DFT results

4-atom Pt cluster on bare β-Mo$_{2}$N(001), lowest in energy among the flat-lying isomers by GGA-PBEsol => d$_{min}$(Pt-Pt) in the cluster 2.69 Å, d$_{min}$(N_surf) 2.11 Å, net Bader charge of the cluster -2.21 e, Hirshfeld-partitioned net spin moment on the supported cluster 0.0 μ_B, E$_{adh}$ (vs. isolated cluster at its as-adsorbed geometry, positive if bound) 16.99 eV